* *CHCHCCHO → *CHCHCCH + *O over Cu(111): r²SCAN+rVV10//rev-vdW-DF2 (remark: the same calculation in rev-vdW-DF2 missed its lab check) activation barrier relative to the adsorbed reactant 2.00 eV